Simulation summary

Ca2Ir3O9 (space group Im-3) by r²SCAN -> mean Bader atomic volume of calcium 13.4 Å^3, mean Bader atomic volume of iridium 11.5 Å^3, mean Bader atomic volume of oxygen 13.3 Å^3
AgIr4S8 (space group C2/m) by r²SCAN -> D(EF) 0.32 per eV per atom
Zr4AuZnC2 (space group P-6m2) by r²SCAN -> bulk resistivity times mean free path along the axis where the product is largest 45.9 ×10⁻¹⁶ Ω m²
LaYS3 (space group P21/m) by r²SCAN+rVV10 -> calculated energy band gap 1.20 eV
Mg2Ni3In2 (space group R3m) by r²SCAN -> wavelength of the reflectance dip 450 nm, R_min at the reflectivity dip 37 %
TaCo4Au (space group F-43m) by r²SCAN -> absorptive part of the interband relative permittivity at 3 eV 18, absorptive part of the interband relative permittivity at 5 eV 9.2
BaPd4P2 (space group P42/mnm) by r²SCAN -> real part of the dielectric constant at a wavelength of 633 nm -0.93, Im(ε) at 633 nm 11
Rh3ZnIn2 (space group P4/mmm) by r²SCAN -> volume-normalized absorption cross section of a small nanosphere in water (400–700 nm) 18 μm²/μm³, volume-normalized absorption cross section of a small nanosphere in water (700–1350 nm) 6.0 μm²/μm³
Bi4GeS7 (space group Cm) by r²SCAN shifted to the HSE06 gap + spin-orbit coupling -> calculated blueshift of the absorption onset from the bandgap 0.34 eV, photon energy hν at the 10 per micron onset of direct absorption 1.40 eV, 589 nm absorption coefficient due to k-conserving transitions 33 per μm, theoretical maximum power conversion efficiency of a 0.5 μm thick solar cell from direct absorption 15.8 %
CsK2AlF6 (space group P21/c) by r²SCAN -> average electron effective mass 0.58 mₑ
Sr2TiPt4Ga3 (space group P-4m2) by r²SCAN -> mean Bader atomic volume of strontium 17.6 Å^3, mean Bader atomic volume of titanium 11.6 Å^3, mean Bader atomic volume of platinum 25.9 Å^3, mean Bader atomic volume of gallium 15.4 Å^3
KPrSiSe4 (space group P21) by r²SCAN+rVV10 -> electric field gradient Vzz at K 0.82 ×10²¹ V/m², EFG asymmetry parameter η at the K site 0.41, K NQCC (absolute value) 1.20 MHz, highest NQR transition frequency for K 0.615 MHz, electric field gradient Vzz at Si -0.90 ×10²¹ V/m², EFG asymmetry parameter η at the Si site 0.50
C10H14 (space group P21/c) by r²SCAN+rVV10 shifted to the HSE06 gap -> photon energy hν at the 1 per micron onset of direct absorption 4.95 eV, calculated blueshift of the absorption onset from the bandgap 0.07 eV, photon energy hν at the 10 per micron onset of direct absorption 5.04 eV, 589 nm absorption coefficient due to k-conserving transitions 0.00 per μm, theoretical maximum power conversion efficiency of a 0.5 μm thick solar cell from direct absorption 0.0 %
Ca4Ir (space group I41/amd) by r²SCAN -> enthalpy of formation -0.28 eV atom⁻¹
Li2NpTe3 (space group C2/m) by HSE -> calculated energy band gap 1.42 eV
Hf2Ru3Sn (space group P4/mmm), 119Sn Mössbauer effect by r²SCAN -> Sn isomer shift relative to CaSnO3 or SnO2 1.25 mm/s, quadrupole splitting ΔEQ of Sn 0.69 mm/s, electric field gradient Vzz at Sn -8.38 ×10²¹ V/m², EFG asymmetry parameter η at the Sn site 0.00